| Compound | System | Theory | Remark | Result |
|---|---|---|---|---|
| bilayer van der Waals heterostructure of HfSe2 on ZrSe2 in the antiparallel AbC AcB configuration | sites lettered from the bottom, anions in capitals, strained to a common lattice | rev-vdW-DF2 | not checked against measurements; sensitive to the choice of valence shells | vertical separation between the closest atomic planes of neighboring layers 3.081 Å |
| gas-phase dissociative ionization e⁻ + SiH2(NMe2) → SiH2 + NMe2⁺ + 2 e⁻ | - | B2GP-PLYP-D3(BJ)//ωB97X-D3(BJ) | not checked against measurements; a ground state's spin is unsure; the ion is taken intact, though it has a lower isomer | thermodynamic energy threshold E_thr at 0 K 11.87 eV |
| amorphous In-Ga-Zn-O (In:Ga:Zn = 1:1:2) | O atom (neighbours Zn at 1.94 Å (which has 5 O), Zn at 1.97 Å (4 O), Zn at 2.12 Å (4 O), In at 2.14 Å (4 O); 3.42 Å from the defect) at an O vacancy holding two H (charge +1; as H2; the missing O was bonded to 2 In and 2 Zn; nearest metals In at 2.1 Å, Zn at 2.3 Å, In at 2.6 Å, Zn at 3.0 Å and Ga at 3.4 Å) | r2SCAN | a learned potential made the glass; it may ionize in a larger cell; this form is never the stable one in HSE06 | s-channel spin population in the atom's projector augmented-wave sphere 0.009 electrons; np↑ − np↓ within the atomic PAW sphere 0.069 electrons |
| cubic CTi | r2SCAN structure | r²SCAN + Boltzmann transport with a constant mean free path | this method missed its lab check; the mean Hall coefficient's sign depends on the scattering that is assumed | ordinary Hall coefficient for ωcτ ≪ 1 at 295 K (RH < 0 for electrons) -4.26 ×10⁻¹⁰ m³/C |